Simulation summary

PdNaCsH2 (I4mm, tetragonal), +1.5% (001) biaxial strain
functional: PBEsol
volume: 22.1 Å³/atom

Ti3S3SeTe2 (P31m, trigonal)
functional: r2SCAN+D3(BJ)-ATM
volume: 22.7 Å³/atom

Sn2TiTaC4 (P3m1, trigonal)
functional: r2SCAN+rVV10
volume: 14.8 Å³/atom

BaLi2Te2 (I4/mmm)
functional: TM
volume: 27.7 Å³/atom